First-principles data

single gas-phase pair of neutral Na and Tl atoms, lowest electronic state found, relative to the separated-atom limit / scalar-relativistic r2SCAN (remark: not checked against measurements; lacks spin-orbit coupling, which matters here) / interaction energy (2.6 Å apart) -0.297 eV / interaction energy (2.8 Å apart) -0.487 eV
CH₃CH(CH₂)CH₃/IrAl(110) with mixed Al/Ir termination / rev-vdW-DF2 / shortest bond from adsorbate C to surface Ir 2.19 Å / longest C-C bond length within the adsorbate 1.54 Å
HgPd₅Se (P4/mmm), crystal structure from r2SCAN / LAK + Boltzmann transport with a constant mean free path (remark: not checked against measurements) / transverse orbital magnetoresistance Δρ/ρ (averaged over three axes, with field times mean free path at 100 T nm) 2.2 % / transverse orbital magnetoresistance Δρ/ρ (averaged over three axes, with field times mean free path at 1000 T nm) 44 % / longitudinal orbital magnetoresistance Δρ/ρ (averaged over three axes, with field times mean free path at 100 T nm) 0.53 % / longitudinal orbital magnetoresistance Δρ/ρ (averaged over three axes, with field times mean free path at 1000 T nm) 12 %
amorphous In-Ga-Zn-O (In:Ga:Zn = 1:1:2), O atom (bonded to 2 In and 2 Zn; 3.65 Å from the defect) at an O vacancy (charge 0; the missing O was bonded to 3 In and 1 Zn; nearest metals In at 1.8 Å, Zn at 1.8 Å, In at 2.2 Å, In at 2.9 Å and Zn at 3.7 Å) / LAK on r2SCAN geometries (remark: such values missed their lab check; a learned potential made the glass) / quadrupole coupling C_Q of ¹⁷O -2.91 MHz
ZnO (zinc oxide), V(Zn)-Si(Zn) pair, charge +2, spin 1, about Cs symmetry, nucleus: Zn with 4 O at 1.93 to 2.01 Å, 2.01 Å from the atom with the most spin, mean of 2 alike / r2SCAN on HSE06 geometries / quadrupole coupling eQVzz/h of ⁶⁷Zn 11.2 MHz / net spin on the atom (in its Voronoi cell) 0.016 electrons
gaseous GeF(OH)3⁻, doublet, anion of: fluorotrihydroxygermane / ωB97X-D3(BJ) / Ge-F distance 1.946 Å / shortest Ge-O distance (center to ligand) 1.817 Å / longest Ge-O distance (center to ligand) 1.871 Å / smallest F-Ge-O angle 89 degrees / largest F-Ge-O angle 172 degrees / smallest O-Ge-O angle 93 degrees
reaction Mo(CH2CHCH2)Cp(CO)2* → Mo(CH2CHCH2)Cp(CO)* + CO* on Mo(110) / r2SCAN+rVV10//rev-vdW-DF2 (remark: the same calculation in rev-vdW-DF2 missed its lab check; it probably has a faster way to split) / activation barrier from the adsorbed reactant 0.42 eV / energy of the transition state relative to the gas-phase reactant -5.32 eV
an adatom of Pd on free-standing monolayer InSe / dielectric-dependent range-separated hybrid r2SCAN (remark: the defect holds the carrier little better than the perfect sheet does; such values missed their lab check) / transition level above valence band (+1/0) 0.38 eV / transition level below conduction band (+1/0) 2.80 eV / transition level relative to the vacuum level (+1/0) -6.56 eV
Si₄₀C₄₄H₆₀ model of a-SiC:H at 42 at% H, reaction Si-C + H2 → Si-H + H-C of one molecule with one Si-C bond, at one 2.1 Å bond picked for a low product, with the attacked Si bonded to 4 C, and the leaving C to 4 Si at angles of 98°, 109° and 128° to the bond, in the product / r2SCAN+rVV10 (remark: the glass is a bond-switching model) / distance from the attacked Si to the leaving C 3.66 Å / distance from the attacked Si to the molecule's attacking H 1.46 Å / distance from the molecule's attacking H to the transferred H 3.26 Å / distance from the leaving C to the transferred H 1.10 Å
amorphous InGaZnO₄ generated with a cooling rate of 270 K/ps, O atom (bonded to 3 In and 1 Zn at 2.05 to 2.34 Å), no defects, quench #7 / r2SCAN (remark: such values missed their lab check; a learned potential made the glass) / quadrupole coupling C_Q of ¹⁷O 2.11 MHz / field-gradient asymmetry η 0.84
regular As-As bond near the Al₂O₃/As-terminated In₀.₅Ga₀.₅As(001) interface, 1.2 Å into the In0.5Ga0.5As from interface 1, the upper As-terminated (001) face of In0.5Ga0.5As against Al2O3, at a site bonded to 1 As + 1 Ga + 1 In / HISS (remark: one site in one model; one charge is only metastable; the same calculation in HSE06 missed its lab check) / transition level above valence band of In0.5Ga0.5As (+2/+1) -0.19 eV
amorphous SiO₂ with 4.1 OH/nm², bis(cyclopentadienyl)cobalt adsorbed on a full inhibitor layer of bis(dimethylamino)dimethylsilane (bound by SiMe2(NMe2)2 + H* → SiC4H12N* + C2H7N; 2.1 per nm²), less one molecule per cell,, surface cell area 1.45 nm² / r2SCAN+rVV10 (remark: not checked against measurements; one patch of a glass that a learned potential made; the reference layer relaxed to a lower form; the slab has a lower form) / molecular adsorption energy (negative if bound) -0.67 eV